Computed values

A surface Mo atom (bonded to 10 Mo, and to Cl of the adsorbate; level with the adsorbate-free surface's top heavy atom; one of 3 alike) beside the adsorbed product of the step SiH2Cl* → SiH2* + Cl* (earlier: SiH2Cl2 dissociates at its bond to Cl) on bare Mo(110) slab (θ = 0.89 nm⁻²) was studied in r2SCAN+rVV10 (remark: the product may have lower forms), where its min. Mo-Mo bond distance equals 2.66 Å, its d_max(Mo–Mo) equals 3.14 Å and its bond length between surface Mo and adsorbate Cl equals 2.52 Å.